Simulation summary

With r²SCAN-D4//ωB97X-D3(BJ), we obtain for the gas-phase dissociative electron attachment e⁻ + GaHMe → GaMe + H⁻ (remark: not checked against measurements) a thermochemical onset at 0 K of 1.07 eV. With r²SCAN, we obtain for O vacancy with 2 added H atoms near the amorphous Al2O3/amorphous InGa3Zn2O8 interface (2.6 Å into the amorphous InGa3Zn2O8 from interface 1) (remark: one site in one model; the passivant doesn't stay bonded at the defect; its depth differs with its charge; this method missed its lab check) an O-H bond distance, charge state +4 of 0.998 Å, a harmonic-approximation O-H stretch wavenumber ν̃ at q = +4 of 3089 cm-1, an anharmonic O-H stretch wavenumber, charge state +4 of 2717 cm-1, a harmonic O–D stretching frequency, charge state +4 of 2249 cm-1 and an anharmonic O-D stretching frequency, charge state +4 of 2056 cm-1. With HSE06-D3(BJ)//r²SCAN+rVV10, we obtain for the reaction Zn(CH3)2(g) → ZnCH3* + CH3* (dissociative adsorption) at the two atoms of one dimer (bare As and bare As) on clean β2(2×4) reconstruction of GaAs(001) (the dimer is a top one, 2.55 nm² cell) (remark: r2SCAN+rVV10 missed its lab check on barriers; a lower path may exist) an activation barrier relative to the adsorbed state of 1.71 eV, a transition-state energy relative to the separated reactants of 1.14 eV, a reverse barrier height E_b,rev of 2.06 eV and an overall kinetic barrier (largest cumulative energy climb between any state and a later one) of 1.71 eV. Calculations on gas-phase ligand exchange between TiBr4 and AlCl3 to form TiBr3Cl and AlBrCl2 with ωB97X-D3(BJ) yield a r(Ti–Cl) for the bond formed in the first product of 2.15 Å, a Mayer bond order between the newly bonded Ti and Cl atoms in the first product of 1.23, a q_Ti (Hirshfeld, product 1) of 0.33 e, a r_Al–Br (new bond in product 2) of 2.22 Å, a Mayer bond order of the second product's new aluminum–bromine bond of 1.27 and a Hirshfeld charge of the aluminum atom in the second product of 0.51 e. With ωB97M-V with measured sublimation enthalpies, we obtain for the reaction RuO4(g) + 4 H2(g) → Ru(s) + 4 H2O(g) (remark: this method missed its lab check) a 298 K reaction enthalpy of -9.75 eV. Calculations on the reaction cyclo[CH2CH2CH2CH2CH2CH2]* → cyclo[CH2CH2CH2CH2CH2CH]* + H* on Si-terminated Mo5Si3(110) with RPBE//rev-vdW-DF2 (remark: no saddle was found on the path) yield a barrier along the proposed path, relative to the gas-phase reactant of 1.58 eV. With harmonic transition-state theory on RPBE//rev-vdW-DF2, we obtain for the reaction MoOBr2* → MoOBr* + Br* on Si-terminated Mo3Si(110) a log₁₀ of the forward rate constant k_f (s⁻¹) at 200 °C of 13.0, a log₁₀ of the forward rate constant k_f (s⁻¹) at 300 °C of 13.1, a log₁₀ of the forward rate constant k_f (s⁻¹) at 400 °C of 13.0 and a log10 of the reverse rate coefficient in s⁻¹ per surface site at 300 °C, for unit coverages of the reacting species of 11.0. Calculations on an O atom (bonded to 4 In; 3.29 Å from the defect) at interstitial H (charge -1; as a hydroxyl; nearest metals In at 2.7 Å, In at 2.8 Å, In at 2.9 Å, In at 3.0 Å and In at 3.1 Å) in In2O3 in the amorphous phase with HSE06 on r²SCAN geometries (remark: such values missed their lab check; a learned potential made the glass; it may ionize in a larger cell; metals trap two of the electrons, and in HSE06 such forms are almost never as stable as charge +1) yield a nuclear quadrupole coupling constant C_Q of ¹⁷O of -2.18 MHz. With PBEsol + Landauer transport, we obtain for the Σ9 (221)[1-10] symmetric tilt grain boundary in rock-salt TiN (remark: the same calculation in r2SCAN missed its lab check on pure metals' clean boundaries) a resistance-area product of 1.31 fΩ m², an electron reflection coefficient R (mean) of 63.0 % and a conductance per area from the Landauer formula of 0.4808 ×10¹⁵ S/m². Calculations on an iron dopant on a gallium site in wurtzite gallium(III) nitride (charge 0, spin 5/2, about C3v symmetry, nucleus: Fe with 4 N at 1.96 to 1.97 Å, part of the defect and with the most spin) with r²SCAN on HSE06 geometries (remark: transition-metal guests' couplings missed their lab check; the orbital term is left out, and may be large) yield a ⁵⁷Fe Fermi contact coupling of -10.9 MHz and an anisotropic ⁵⁷Fe hyperfine coupling constant b (A∥ = a + 2b) of 0.05 MHz. Calculations on a 0°-aligned BN bilayer undergoing interlayer slip from Ab-Bc to Ab-Ca stacking (at -2% biaxial strain, sites lettered from the bottom, anions in capitals) with r²SCAN+rVV10 (remark: not checked against measurements) yield a cell parameter a (kept at the isolated-layer value, including the applied strain) of 2.448 Å, a change in the electrostatic potential rise from the vacuum below to the vacuum above of -208.4 mV, a switchable 2D sheet polarization (half the size of the change in dipole per area normal to the plane) of 0.923 pC/m, an E_b of 20.32 meV/Å^2, an E_barrier for interlayer sliding of 4.16 meV per unit cell and an interlayer slip barrier per unit interface area of 0.801 meV/Å^2. Calculations on a silicon dopant on a hafnium site in HZO [Pc, monoclinic] (polar orthorhombic phase, Hf and Zr in alternate (001) planes, charge +1, spin 1/2, about C1 symmetry, nucleus: O with 2 Hf at 2.08 to 2.16 Å, 1 Zr at 2.21 Å and 1 O at 2.31 Å, 2.31 Å from the atom with the most spin) with r²SCAN on HSE06 geometries yield a ¹⁷O nuclear quadrupole coupling e²Qq/h of -3.26 MHz and a N↑ − N↓ in the atom's Voronoi cell of 0.281 electrons. With r²SCAN-D4//ωB97X-D3(BJ), we obtain for the gas-phase dissociative electron attachment e⁻ + GeH(OH)3 → GeH(OH)2 + OH⁻ (remark: not checked against measurements) a thermochemical onset at 0 K of 2.68 eV. Calculations on a carbon dopant on an oxygen site next to a silicon dopant on an aluminum site in α-aluminium oxide (charge -3, C1 symmetry) with HSE06 at r²SCAN's lattice yield a C-Si bond distance at the defect site of 1.705 Å. Calculations on W on Ge's site in diamond-cubic Ge [Fd-3m] (in its lowest form at each charge) with r²SCAN (remark: the spin is unsure) yield a lowest eigenvalue of the elastic dipole tensor in charge state -1, with the Fermi level at the VBM (positive for lattice expansion) of 1.3 eV, an intermediate principal value of the elastic dipole tensor (positive = expansive) for charge state -1, Fermi level at the VBM of 1.3 eV and a largest principal elastic dipole component, q = -1, Fermi level referenced to and set at the VBM (positive sign for lattice dilation) of 3.1 eV. Calculations on the isolated neutral Ga–Zr diatomic system (lowest electronic state found, relative to the separate atoms) with scalar-relativistic LDA (remark: not checked against measurements) yield a potential energy of interaction with the atoms 2.2 Å apart of -1.842 eV and a potential energy of interaction with the atoms 2.4 Å apart of -2.522 eV.